Hf2TaGe2 (space group P4/mbm), neutral Ta vacancy, 30-atom cell / TM / average DOS within approximately ±0.4 eV of the Fermi level: 0.471 states/eV per atom
Ba3CaZn2N2Sb2 (space group Pm) / PBEsol / E_form: -0.76 eV/atom
triclinic Nb10Ga3Sn3 (space group #1), point defect V_Ga^0 (next to 2 Ga and 8 Nb), supercell of 32 atoms / r2SCAN / average DOS within approximately ±0.4 eV of the Fermi level: 0.630 states/eV per atom
Mo4P3As5 (space group Cm), Se substituting for As (site 3 of 5), 1 in 15 / r²SCAN+rVV10 / average DOS within approximately ±0.4 eV of the Fermi level: 0.343 states/eV per atom
orthorhombic BeZnS2 (010) (space group #31), 14.5 Å thick layer / HSE12s / E_vac − E_CBM: 2.78 eV
hexagonal KZnP (11-20) (space group #194), 8.1 Å thick layer / HSE06 / E_vac − E_CBM: 2.12 eV
Ba2Sr3Pd (space group Immm), (100) surface, 8.8 Å film / r2SCAN / average DOS within approximately ±0.2 eV of the Fermi level: 0.948 states/eV per atom
tetragonal NbRh (space group #123), point defect Sb_Rh, 1 out of 16 / PBEsol / lattice parameter along the a axis: 2.819 Å / c-axis length: 3.906 Å / mean distance between the dopant and its 12 nearest neighbours: 2.878 Å / volumetric strain based on volume per atom: 1.237 %